Simulation summary

formula & functional & remark & ΔH‡ at 298 K for one step [kJ/mol] \\
\hline
gas-phase reaction SiH3N(C(CH3)(NCH3))(CH3) → SiHN(C(CH3)(NCH3))(CH3) + H2 & r2SCAN+rVV10//PBE0-D3(BJ) & the same calculation in ωB97M-V missed its lab check on main-group barriers & 212.2 \\